Calculated properties

BiNbSe4 in P-6m2 / LDA / N(E) within ~0.2 eV of E_F 0.880 states/eV per atom
C15 TaV2 in Fd-3m, on the lattice of HfV2 / r²SCAN / N(E) within ~0.2 eV of E_F 1.442 states/eV per atom
Nb2O4Se in C2/m, at 6 GPa / WC / N(E) within ~0.2 eV of E_F 0.384 states/eV per atom
Ti₂ZrS₅Se in P3m1 / PBE+D3(BJ) (remark: doubtful) / N(E) within ~0.2 eV of E_F 0.127 states/eV per atom
vanadium disulfide, 2D sheet, ΔL/L_0 = +3% along the in-plane direction orthogonal to a shortest lattice vector, other dimensions clamped / r²SCAN / N(E) within ~0.2 eV of E_F 0.824 states/eV per atom / 2D uniaxial stress σ (positive in tension) 2.625 N/m
Ca3Pb in Pm-3m, -1% biaxial strain in the (110) plane / PBEsol (remark: doubtful: the average over energy may be far from the value at the Fermi level itself, and can even change the other way) / N(E) within ~0.2 eV of E_F 0.605 states/eV per atom / mean magnitude of the group velocity on the Fermi surface 1.823 10⁵ m/s
La3AlC in Pm-3m, -1.5% biaxial strain in the (001) plane / r²SCAN (remark: doubtful: the k-mesh, or the interpolation on it, may be too coarse) / N(E) within ~0.2 eV of E_F 0.634 states/eV per atom
Ti₂PdAu in Pmm2 / PBEsol / N(E) within ~0.2 eV of E_F 1.129 states/eV per atom / mean magnitude of the group velocity on the Fermi surface 2.647 10⁵ m/s
CdAgCu in Imma, biaxially strained by +1% in the (010) plane / AM05 / N(E) within ~0.2 eV of E_F 0.343 states/eV per atom
Cu3Ni in Pm-3m / PBE / N(E) within ~0.2 eV of E_F 0.544 states/eV per atom / mean magnitude of the group velocity on the Fermi surface 4.680 10⁵ m/s / Hill shear modulus 51.77 GPa / VRH-averaged elastic modulus E 139.6 GPa / elastic stiffness c11 187.4 GPa / elastic stiffness c12 137.1 GPa
Ta₂CoCuSn₂ in P3m1 / LAK / N(E) within ~0.2 eV of E_F 0.531 states/eV per atom
K2NiF4-type Sr₂MoO₄ / PBE / N(E) within ~0.2 eV of E_F 0.353 states/eV per atom
Ca₃Zr₃Sn₂C₂ in P-4m2, biaxially strained by +1% in the (100) plane / PBEsol / N(E) within ~0.2 eV of E_F 0.518 states/eV per atom / strain energy 2.555 meV per atom / half-trace of the in-plane stress tensor (compression negative) 2.012 GPa
TaSi in Cmmm / optB88-vdW / N(E) within ~0.2 eV of E_F 0.427 states/eV per atom / mean magnitude of the group velocity on the Fermi surface 8.092 10⁵ m/s
VCrSi₂ in P2₁ / r²SCAN / N(E) within ~0.2 eV of E_F 0.668 states/eV per atom
HfNbCN in R3m, -1.5% strain along [0001], no Poisson relaxation / WC / N(E) within ~0.2 eV of E_F 0.333 states/eV per atom / mean magnitude of the group velocity on the Fermi surface 6.691 10⁵ m/s
Zr₄WC₅ in R-3m, biaxially strained by +2% in the (0001) plane, cell otherwise fixed / PBEsol / N(E) within ~0.2 eV of E_F 0.246 states/eV per atom / strain energy 17.93 meV per atom / half-trace of the in-plane stress tensor (compression negative) 11.53 GPa
Ta₃Si₅ in P4/mmm, 10 GPa / r2SCAN+rVV10 / N(E) within ~0.2 eV of E_F 0.708 states/eV per atom
Ta₃As₅ in Pmmm, 8 GPa / LDA / N(E) within ~0.2 eV of E_F 0.521 states/eV per atom
Pt₂Pd₂GeSi in Pmmm / PBEsol / N(E) within ~0.2 eV of E_F 0.304 states/eV per atom
L12 PtCu₃ / revPBE / N(E) within ~0.2 eV of E_F 0.454 states/eV per atom
CoIrNi₂Ge₄ in Pm / PBE / N(E) within ~0.2 eV of E_F 0.317 states/eV per atom
Mn₂CoPtNi₄ in Pmm2 / PBEsol / N(E) within ~0.2 eV of E_F 1.185 states/eV per atom / spin polarisation near the Fermi level 24.61 % / maximum site-projected spin moment 3.092 μB
AlCu in P4/mmm, biaxially strained by +1.5% in the (001) plane / PBEsol / N(E) within ~0.2 eV of E_F 0.314 states/eV per atom / mean magnitude of the group velocity on the Fermi surface 9.130 10⁵ m/s / half-trace of the in-plane stress tensor (compression negative) 2.275 GPa
Cr₃GaB₄ in Pmmm, biaxially strained by +2.4% in the (001) plane / PBE+rVV10L / N(E) within ~0.2 eV of E_F 0.596 states/eV per atom / strain energy 15.14 meV per atom / half-trace of the in-plane stress tensor (compression negative) 11.29 GPa
RuCo3Si4 in R3 / PBE / N(E) within ~0.2 eV of E_F 0.519 states/eV per atom / spin polarisation near the Fermi level -56.48 % / maximum site-projected spin moment 0.305 μB
Pt2Si in I4/mmm, +3.6% biaxial strain in the (110) plane / LDA+SOC / N(E) within ~0.2 eV of E_F 0.276 states/eV per atom / mean magnitude of the group velocity on the Fermi surface 9.357 10⁵ m/s
WSi2 in Fm-3m / rSCAN / N(E) within ~0.2 eV of E_F 0.740 states/eV per atom
MgNiZn in Imma, 9 GPa / LDA / N(E) within ~0.2 eV of E_F 0.405 states/eV per atom
Ba₂TiRuO₆ in Fm-3m / LDA (VWN) / N(E) within ~0.2 eV of E_F 0.454 states/eV per atom / spin polarisation near the Fermi level -13.96 % / maximum site-projected spin moment 0.854 μB
Fe2CoNi in P4/mmm, +1% uniaxial strain along [001], other dimensions held / PBEsol / N(E) within ~0.2 eV of E_F 1.199 states/eV per atom / mean magnitude of the group velocity on the Fermi surface 2.297 10⁵ m/s / spin polarisation near the Fermi level -76.07 % / maximum site-projected spin moment 2.679 μB / strain energy 0.758 meV per atom / uniaxial stress (+ tensile, − compressive) 2.240 GPa
ScAlSb₂ in P4/mmm / LDA / N(E) within ~0.2 eV of E_F 0.395 states/eV per atom / mean magnitude of the group velocity on the Fermi surface 5.668 10⁵ m/s